{"formula": "MgLa2", "sg": "Cmcm", "xc": "MS1", "calculated band gap Eg [eV]": 0.0}
{"formula": "Sn2ClF5", "sg": "I4mm", "case": "on the lattice of Pb2ClF5", "xc": "DFT-HSE06", "calculated band gap Eg [eV]": 4.3}
{"formula": "rhombohedral WS2", "case": "+3.6% shear, axes [11-20] and [1-100]", "xc": "mTASK", "calculated band gap Eg [eV]": 1.6, "expt.": "unstrained WS2 (3R, R3m): optical gap 2.07 eV"}
{"formula": "LiO2Cl", "sg": "Cmcm", "xc": "DFT (LDA)", "remark": "doubtful: it relaxed to a cell whose proportions differ from the given one's by over 8%", "calculated band gap Eg [eV]": 2.2}